Calculated properties

formula; symmetry; system; method; remark; substitution energy [eV]
Ag5Pb2O6; P-31m; Bi substituting for Ag (3-fold site), 1 in 10; DFT-HSE06; doubtful: it includes the strain energy of another functional's geometry; -0.33